Formula	Space group	Theory	Antimony 5s occupation number per atom	DOS-weighted average of E − E_F over occupied Sb 5s states [eV]	Antimony 5p occupation number per atom	DOS-weighted average of E − E_F over occupied Sb 5p states [eV]
monoclinic RuFeV₂Sb₂	No. 6	r2SCAN	1.5	-10.46	3.6	-4.00